Simulation summary

boron nitride in #216, Si_B-V_N pair, charge 0, spin 1, about C3v symmetry, nucleus: B with 4 N at 1.55 to 1.57 Å, 4.22 Å from the atom with the most spin, mean of 6 alike by r2SCAN on HSE06 geometries -> quadrupole coupling eQVzz/h of ¹¹B -0.08 MHz, net spin on the atom (in its Voronoi cell) 0.015 electrons
cubic gallium monoarsenide, B_Ga-V_Ga pair, charge 0, spin 3/2, about Cs symmetry, nucleus: B with 4 As at 2.13 to 2.16 Å, part of the defect, 2.13 Å from the atom with the most spin by hybrid DFT (HSE06) (remark: the ground state is unsure) -> quadrupole coupling eQVzz/h of ¹¹B -0.15 MHz, net spin on the atom (in its Voronoi cell) 0.015 electrons, net s spin on the atom (in its PAW sphere) -0.001 electrons, net p spin on the atom (in its PAW sphere) -0.001 electrons
wurtzite gallium mononitride, B_Ga-Zn_Ga pair, charge 0, spin 1/2, about C1 symmetry, nucleus: B with 3 N at 1.49 to 1.55 Å, part of the defect, 2.78 Å from the atom with the most spin by hybrid DFT (HSE06) -> quadrupole coupling eQVzz/h of ¹¹B 3.62 MHz, field-gradient asymmetry η 0.19, net spin on the atom (in its Voronoi cell) -0.001 electrons, net p spin on the atom (in its PAW sphere) -0.005 electrons